DFT results

| Formula | Space group | Functional | Formation energy per atom [eV/atom] |
|---|---|---|---|
| GaInAsP | R3m | r²SCAN+rVV10 | -0.40 |
| Y3GeN2 | P63/mmc | r²SCAN+D4 | -1.58 |